Computed values

O_i near the Al2O3/Al0.25Ga0.75N(0001) interface, 0.5 Å into the Al0.25Ga0.75N from interface 1, the Ga face, (0001), of Al0.25Ga0.75N against Al2O3, bonded to 1 Al + 3 Ga at charge +2, bonded to 1 Al + 2 Ga at charge -2 by HSE06 (remark: one site in one model; a metastable level; includes a wider rearrangement of the stack; the defect moves or rebonds away from this site; its depth differs with its charge; this method missed its lab check; includes rebonding) => vertical level above valence band of Al0.25Ga0.75N (charge -1 to -2) 4.45 eV, relaxation energy after the vertical transition (charge -1 to -2) 1.46 eV, vertical level above valence band of Al0.25Ga0.75N (charge -2 to -1) 1.55 eV, relaxation energy after the vertical transition (charge -2 to -1) 1.45 eV, mass-weighted displacement ΔQ between the charge states (-1/-2) 7.9 amu^½ Å